crystal, symmetry, case, method, result
Ga1 N1, -, "hydrogen interstitial adjacent to a vacant gallium site (Hᵢ–Va_Ga), charge 0, spin 1, about Cs symmetry", DD-PBE0 on HSE06 geometries, total gallium spin population -0.02 electrons; total hydrogen spin population 0.01 electrons; total nitrogen spin population 2.01 electrons
monoclinic Ga1 In1 O4 Zn1, P2/m, "hydrogen interstitial adjacent to substitutional lithium on the zinc site (Hᵢ–Li_Zn), Ga and Zn ordered in rows, charge +1, spin 1/2, about C1 symmetry", hybrid DFT (HSE06), total gallium spin population -0.02 electrons; total hydrogen spin population 0.00 electrons; total indium spin population 0.00 electrons; total lithium spin population -0.01 electrons; total oxygen spin population 1.02 electrons; total zinc spin population 0.01 electrons